Calculated properties

Gd2O3 [Ia-3] by Meep, on r²SCAN with the gap of HSE06 => polarization contrast ratio of the wire grid at a wavelength of 193 nm 15.7 dB, TM transmittance of the wire grid at 193 nm 33 %
Pd6Ga2O9 [F222, #22], gap: own, wavelength: 193, period: 100, width: 30, height: 150 by Meep, on r²SCAN with the gap of VASP's r²SCAN => polarization contrast ratio of the wire grid at a wavelength of 193 nm 21.6 dB, TM transmittance of the wire grid at 193 nm 27 %